Simulation summary

GaZn₂Cd [P4/mmm] / vdW-DF3-opt1 / DOS near EF (about ±0.2 eV): 0.266 states/eV per atom
Mo4Si2CN [P-3m1], on the lattice of Ti4Si2CN / optB86b-vdW / DOS near EF (about ±0.2 eV): 0.879 states/eV per atom
MgSn3 [Pm-3m] / vdW-DF3-opt2 (remark: doubtful) / DOS near EF (about ±0.2 eV): 0.539 states/eV per atom / mean Fermi velocity ⟨vF⟩: 7.740 10⁵ m/s
AuBaSi [P6₃/mmc] / AM05 / DOS near EF (about ±0.2 eV): 0.706 states/eV per atom
rutile vanadium(IV) oxide / LAK / DOS near EF (about ±0.2 eV): 0.429 states/eV per atom / spin polarization near EF: 100 % / largest atomic spin magnetic moment: 1.122 μ_B
AlRh₂Nb [P4/mmm] / DFT-LDA / DOS near EF (about ±0.2 eV): 0.552 states/eV per atom / mean Fermi velocity ⟨vF⟩: 5.644 10⁵ m/s
CuNiPtZr [Pmmm] / DFT (PBEsol) / DOS near EF (about ±0.2 eV): 0.869 states/eV per atom / mean Fermi velocity ⟨vF⟩: 2.789 10⁵ m/s / shear modulus (VRH average): 49.23 GPa / VRH Young's modulus: 135.9 GPa / unscreened plasma energy averaged over polarisation directions: 4.244 eV / directionally averaged resistivity–mean free path product: 10.44 10⁻¹⁶ Ω m²
PbSn₄ [I4/m] / DFT-LDA (remark: doubtful) / DOS near EF (about ±0.2 eV): 0.500 states/eV per atom